Calculated properties

formula & symmetry & case & functional & vacuum work function [eV] \\
\hline
Fe$_{3}$Ge$_{2}$ & R$\bar{3}$m & (10$\bar{1}$1) face & r²SCAN & 4.6 \\